First-principles data

1. galena (PbS) (space group Fm-3m), Nb on Pb's site: r2SCAN+rVV10 with HSE06 band edges (remark: a further charge may be stable; this method missed its lab check) most positive stable charge 3 e, lowest stable defect charge state 0.00 e